First-principles data

* orthorhombic strontium zirconate (010)/cubic germanium(100) heterojunction: r²SCAN+rVV10 with dielectric-dependent hybrid r²SCAN band edges (remark: this method missed its lab check) valence band step from Ge to SrZrO3 -3.88 eV, conduction band step from Ge to SrZrO3 1.81 eV
* I4/mmm Bi2O2Se(103) on Imma MgB7(010): r²SCAN+rVV10 work per unit area to separate the interface into two free surfaces 2.31 J m-2, minimum atom–atom distance between film and substrate 1.41 Å, interface dipole potential step ΔV 0.70 eV
* B3 beryllium telluride (110) contacted by 3C-Ag(110): r²SCAN+rVV10 with HSE06 band edges (remark: this method failed a lab check: a barrier's change between two metals on one substrate) Schottky barrier to the conduction band 1.44 eV, Schottky barrier to the valence band 0.94 eV
* Si→Te substitution at the MoSi2(110)/Si(111) junction interface, 1.95×10¹⁴/cm²: HSE06 (remark: the contact is strongly strained; a lone dopant may differ; an idealized interface; the same calculation in r2SCAN failed its lab check) energy of segregation from the silicon interior to the interface -1.70 eV, segregation energy from bulk MoSi2 -3.45 eV
* rhombohedral In6WO12(0001)/orthorhombic platinum tetrafluoride (100) heterojunction: r²SCAN+rVV10 with HSE06 band edges valence band step from PtF4 to In6WO12 1.31 eV, conduction band step from PtF4 to In6WO12 1.73 eV
* rhombohedral trinickel diselenide (10-11)/cubic argon(100) junction: r²SCAN+rVV10 minimum atom–atom distance between film and substrate 3.31 Å, interface dipole potential step ΔV 0.28 eV
* CuAu(101)–yttrium oxide (110) (bixbyite type) interface: r²SCAN+rVV10 (remark: this method failed a lab check: a work of adhesion's change between two substrates) reversible work per unit area to separate the interface into two free surfaces 1.09 J m-2, metal–substrate work of adhesion W_a (not exceeding 2σ_metal) 1.09 J m-2, wetting angle 103 deg
* crystalline MoAlN2 gate on a-ZrO2, with 2 O/nm² at the interface: r²SCAN with HSE06 band edges (remark: a learned potential made the glass; doubtful) Schottky barrier to the valence band 3.764 eV
* Pd2As/boron arsenide (110) metal-semiconductor junction: r²SCAN with HSE06 band edges (remark: this method failed its lab check) Schottky barrier to the conduction band 1.45 eV, Schottky barrier to the valence band 0.32 eV
* YCBr bilayer: r²SCAN+rVV10 (remark: this method failed a lab check: normal stiffness) interlayer normal stiffness 41.5 GPa/nm
* MgEr/O-terminated diamond(001) metal-semiconductor junction: r²SCAN with HSE06 band edges (remark: this method failed its lab check; 4f levels left out) Schottky barrier to the conduction band 3.89 eV, Schottky barrier to the valence band 1.41 eV
* cubic aluminum phosphide (110)/monoclinic zinc pyrovanadate (021) heterojunction: r²SCAN+rVV10 with HSE06 band edges valence band step from Zn2V2O7 to AlP 2.11 eV, conduction band step from Zn2V2O7 to AlP 0.92 eV